{"compound": "tetragonal FePd₅Au₂", "space_group": "#139", "method": "DFT-r2SCAN", "NN Fe–Pd separation [Å]": 2.78, "NN Pd–Au separation [Å]": 2.78, "first-neighbor distance r(Pd–Pd) [Å]": 2.78}
{"compound": "Zr2Ni2GaBi", "space_group": "I-42d", "method": "DFT-r2SCAN", "NN Zr–Ni separation [Å]": 2.53, "NN Ni–Ga separation [Å]": 2.59, "NN Ni–Bi separation [Å]": 2.66}
{"compound": "RbZn2MnCl8", "space_group": "P-1", "method": "r2SCAN+U+rVV10", "NN Zn–Cl separation [Å]": 2.19, "NN Mn–Cl separation [Å]": 2.34, "NN Rb–Cl separation [Å]": 3.48}
{"compound": "C9H4Cl3IO", "space_group": "P-1", "method": "r2SCAN+rVV10", "NN C–H separation [Å]": 1.08, "first-neighbor distance r(C–C) [Å]": 1.21, "NN C–O separation [Å]": 1.35, "NN C–Cl separation [Å]": 1.72, "NN C–I separation [Å]": 1.98}
{"compound": "triclinic YbZn₂(PO₄)₂", "space_group": "#2", "method": "DFT-r2SCAN", "NN P–O separation [Å]": 1.51, "NN Zn–O separation [Å]": 1.92, "NN Yb–O separation [Å]": 2.36}
{"compound": "LaPd2PtSi", "space_group": "I4mm", "method": "DFT-r2SCAN", "NN Pt–Si separation [Å]": 2.34, "NN Pd–Si separation [Å]": 2.41, "NN La–Pt separation [Å]": 3.05}
{"compound": "orthorhombic Ca₂IrGe₃", "space_group": "#69", "method": "DFT-r2SCAN", "NN Ir–Ge separation [Å]": 2.36, "NN Ca–Ge separation [Å]": 3.19}
{"compound": "Sc2Ir3Ge", "space_group": "R-3m", "method": "DFT-r2SCAN", "NN Ir–Ge separation [Å]": 2.49, "NN Sc–Ir separation [Å]": 2.87}
{"compound": "monoclinic ZnSeF", "space_group": "#5", "method": "DFT-r2SCAN", "NN Zn–F separation [Å]": 1.92, "first-neighbor distance r(Se–Se) [Å]": 2.40}
{"compound": "Y2Fe3Al", "space_group": "R-3m", "method": "DFT-r2SCAN", "NN Fe–Al separation [Å]": 2.65, "NN Y–Fe separation [Å]": 3.10}
{"compound": "rhombohedral K₂YInCl₆", "space_group": "#146", "method": "r2SCAN+rVV10", "NN Y–Cl separation [Å]": 2.63, "NN In–Cl separation [Å]": 3.03, "NN K–Cl separation [Å]": 3.06}
{"compound": "ScNiRhGe3", "space_group": "I4/mmm", "method": "DFT-r2SCAN", "NN Ni–Ge separation [Å]": 2.26, "NN Rh–Ge separation [Å]": 2.44, "NN Sc–Ge separation [Å]": 3.03}